Calculated properties

Task: estimate the r²SCAN+rVV10 result for Ba2ZnSb2 (space group Ibam).
Answer: elongation of the Wulff shape 1.15, flatness of the Wulff polyhedron 1.22, fraction of the Wulff shape covered by the predominant {hkl} family 31 %, surface energy weighted by Wulff facet area fractions 0.55 J m-2, formation energy E_f of 5 nm NPs -0.914 eV/atom and equilibrium morphology sphericity 0.903

Task: estimate the DFT (r2SCAN) result for Y7Ta3O18 (space group P-1).
Answer: elongation of the Wulff shape 1.11, flatness of the Wulff polyhedron 1.183, fraction of the Wulff shape covered by the predominant {hkl} family 30 %, surface energy weighted by Wulff facet area fractions 1.11 J m-2, formation energy E_f of 5 nm NPs -3.529 eV/atom and equilibrium morphology sphericity 0.86

Task: estimate the DFT (r2SCAN) result for ErIrP (space group I41md).
Answer: elongation of the Wulff shape 1.14, flatness of the Wulff polyhedron 1, fraction of the Wulff shape covered by the predominant {hkl} family 52 %, surface energy weighted by Wulff facet area fractions 1.46 J m-2, formation energy E_f of 5 nm NPs -1.145 eV/atom and equilibrium morphology sphericity 0.94

Q: What does DFT (r2SCAN) give for Cu5Al (space group P-62m)?
A: The elongation of the Wulff shape is 1.02, the flatness of the Wulff polyhedron is 1, the fraction of the Wulff shape covered by the predominant {hkl} family is 42 %, the surface energy weighted by Wulff facet area fractions is 1.63 J m-2, the formation energy E_f of 5 nm NPs is 0.017 eV/atom and the equilibrium morphology sphericity is 0.94.

Task: estimate the DFT (r2SCAN) result for Sr5CaO6 (space group C2/m).
Answer: elongation of the Wulff shape 1, flatness of the Wulff polyhedron 1.001, fraction of the Wulff shape covered by the predominant {hkl} family 67 %, surface energy weighted by Wulff facet area fractions 0.63 J m-2, formation energy E_f of 5 nm NPs -2.911 eV/atom and equilibrium morphology sphericity 0.81

Q: What does DFT (r2SCAN) give for Mo2Ga2C (space group P63/mmc)?
A: The elongation of the Wulff shape is 1.26, the flatness of the Wulff polyhedron is 1, the fraction of the Wulff shape covered by the predominant {hkl} family is 43 %, the surface energy weighted by Wulff facet area fractions is 1.74 J m-2, the formation energy E_f of 5 nm NPs is 0.057 eV/atom and the equilibrium morphology sphericity is 0.90.

Q: What does DFT (r2SCAN) give for Nb5Al2C3 (space group R-3m)?
A: The elongation of the Wulff shape is 1.2, the flatness of the Wulff polyhedron is 1, the fraction of the Wulff shape covered by the predominant {hkl} family is 44 %, the surface energy weighted by Wulff facet area fractions is 2.34 J m-2, the formation energy E_f of 5 nm NPs is -0.361 eV/atom and the equilibrium morphology sphericity is 0.93.

Q: What does DFT (r2SCAN) give for VCr2Si6 (space group C222)?
A: The elongation of the Wulff shape is 1.06, the flatness of the Wulff polyhedron is 1.034, the surface energy weighted by Wulff facet area fractions is 2.02 J m-2, the formation energy E_f of 5 nm NPs is -0.119 eV/atom and the equilibrium morphology sphericity is 0.95.

Task: estimate the DFT (r2SCAN) result for Mg2Ni4C (space group I41/amd).
Answer: elongation of the Wulff shape 1, flatness of the Wulff polyhedron 1.098, fraction of the Wulff shape covered by the predominant {hkl} family 43 %, surface energy weighted by Wulff facet area fractions 1.65 J m-2, formation energy E_f of 5 nm NPs 0.034 eV/atom and equilibrium morphology sphericity 0.93

Q: What does DFT (r2SCAN) give for ScHf2Sn (space group Cmcm)?
A: The elongation of the Wulff shape is 1.01, the flatness of the Wulff polyhedron is 1.79, the fraction of the Wulff shape covered by the predominant {hkl} family is 45 %, the surface energy weighted by Wulff facet area fractions is 1.28 J m-2, the formation energy E_f of 5 nm NPs is -0.178 eV/atom and the equilibrium morphology sphericity is 0.86.

Q: What does r²SCAN+rVV10 give for Sc3TaN4 (space group Cmmm)?
A: The elongation of the Wulff shape is 1.03, the flatness of the Wulff polyhedron is 1.007, the surface energy weighted by Wulff facet area fractions is 1.76 J m-2, the formation energy E_f of 5 nm NPs is -1.898 eV/atom and the equilibrium morphology sphericity is 0.81.

Task: estimate the r²SCAN+rVV10 result for Sc5Te3 (space group P63/mcm).
Answer: elongation of the Wulff shape 1.07, flatness of the Wulff polyhedron 1, fraction of the Wulff shape covered by the predominant {hkl} family 41 %, surface energy weighted by Wulff facet area fractions 0.87 J m-2, formation energy E_f of 5 nm NPs -0.797 eV/atom and equilibrium morphology sphericity 0.94

Task: estimate the r²SCAN+rVV10 result for BaTaSe3 (space group P63/mmc).
Answer: elongation of the Wulff shape 1.82, flatness of the Wulff polyhedron 1, surface energy weighted by Wulff facet area fractions 0.459 J m-2, formation energy E_f of 5 nm NPs -1.433 eV/atom and equilibrium morphology sphericity 0.89

Task: estimate the DFT (r2SCAN) result for Zr3N2 (space group Immm).
Answer: elongation of the Wulff shape 1, flatness of the Wulff polyhedron 1.02, fraction of the Wulff shape covered by the predominant {hkl} family 63 %, surface energy weighted by Wulff facet area fractions 1.673 J m-2, formation energy E_f of 5 nm NPs -1.379 eV/atom and equilibrium morphology sphericity 0.83

Q: What does r²SCAN+rVV10 give for CoSbS (space group P213)?
A: The elongation of the Wulff shape is 1, the flatness of the Wulff polyhedron is 1, the surface energy weighted by Wulff facet area fractions is 1.261 J m-2 and the formation energy E_f of 5 nm NPs is -0.220 eV/atom.

Q: What does DFT (r2SCAN) give for CrTi4S8 (space group C2/m)?
A: The elongation of the Wulff shape is 1.13, the flatness of the Wulff polyhedron is 1.029, the fraction of the Wulff shape covered by the predominant {hkl} family is 57 %, the surface energy weighted by Wulff facet area fractions is 0.49 J m-2, the formation energy E_f of 5 nm NPs is -1.423 eV/atom and the equilibrium morphology sphericity is 0.86.

Q: What does r²SCAN+rVV10 give for Y3Cu9Al2 (space group Immm)?
A: The elongation of the Wulff shape is 1.05, the flatness of the Wulff polyhedron is 1.023, the fraction of the Wulff shape covered by the predominant {hkl} family is 36 %, the surface energy weighted by Wulff facet area fractions is 1.62 J m-2, the formation energy E_f of 5 nm NPs is -0.076 eV/atom and the equilibrium morphology sphericity is 0.96.

Q: What does r²SCAN+rVV10 give for Nd4ZnTe3 (space group Cmmm)?
A: The elongation of the Wulff shape is 1.03, the flatness of the Wulff polyhedron is 1.05, the fraction of the Wulff shape covered by the predominant {hkl} family is 67 %, the surface energy weighted by Wulff facet area fractions is 0.70 J m-2 and the formation energy E_f of 5 nm NPs is -1.163 eV/atom.

Task: estimate the r²SCAN+rVV10 result for Zr6Ni23 (space group Fm-3m).
Answer: elongation of the Wulff shape 1, flatness of the Wulff polyhedron 1, surface energy weighted by Wulff facet area fractions 2.642 J m-2, formation energy E_f of 5 nm NPs -0.080 eV/atom and equilibrium morphology sphericity 0.97

Task: estimate the r²SCAN+rVV10 result for KSb2Se4 (space group P-1).
Answer: elongation of the Wulff shape 1.17, flatness of the Wulff polyhedron 1.348, fraction of the Wulff shape covered by the predominant {hkl} family 23 %, surface energy weighted by Wulff facet area fractions 0.29 J m-2, formation energy E_f of 5 nm NPs -0.504 eV/atom and equilibrium morphology sphericity 0.89

Task: estimate the DFT (r2SCAN) result for PrNiSi2 (space group Cmcm).
Answer: elongation of the Wulff shape 1.09, flatness of the Wulff polyhedron 1.019, fraction of the Wulff shape covered by the predominant {hkl} family 31 %, surface energy weighted by Wulff facet area fractions 1.44 J m-2, formation energy E_f of 5 nm NPs -0.638 eV/atom and equilibrium morphology sphericity 0.97

Task: estimate the DFT (r2SCAN) result for WNi2 (space group Immm).
Answer: elongation of the Wulff shape 1.01, flatness of the Wulff polyhedron 1.08, fraction of the Wulff shape covered by the predominant {hkl} family 37 %, surface energy weighted by Wulff facet area fractions 2.92 J m-2, formation energy E_f of 5 nm NPs 0.245 eV/atom and equilibrium morphology sphericity 0.94

Q: What does DFT (r2SCAN) give for Hf3Cu2Ga3 (space group Cmcm)?
A: The elongation of the Wulff shape is 1.07, the flatness of the Wulff polyhedron is 1.06, the fraction of the Wulff shape covered by the predominant {hkl} family is 22 %, the surface energy weighted by Wulff facet area fractions is 1.877 J m-2, the formation energy E_f of 5 nm NPs is -0.230 eV/atom and the equilibrium morphology sphericity is 0.96.

Task: estimate the DFT (r2SCAN) result for Hf2NiGa3 (space group Cm).
Answer: elongation of the Wulff shape 1.01, flatness of the Wulff polyhedron 1.03, fraction of the Wulff shape covered by the predominant {hkl} family 24.4 %, surface energy weighted by Wulff facet area fractions 1.72 J m-2, formation energy E_f of 5 nm NPs -0.348 eV/atom and equilibrium morphology sphericity 0.95